Q: What does r2SCAN give for Sb$_{\mathrm{Al}}$ in luzonite-type Ga$_3$AlAs$_4$ (ordered alloy)?
A: The net atomic charge of Sb from Bader analysis, defect charge state +2 is 0.59 e, the net atomic charge of Sb from Bader analysis, defect charge state +1 is 0.59 e and the net atomic charge of Sb from Bader analysis, defect charge state 0 is 0.59 e.